First-principles data

r2SCAN predicts that a Zn atom (bonded to 4 O at 1.92 to 2.13 Å) in InGaZnO4 (amorphous) (pristine, quenched model 8) (remark: such values missed their lab check; a learned potential made the glass) has a quadrupole coupling C_Q of ⁶⁷Zn of 30.4 MHz and a field-gradient asymmetry η of 0.54.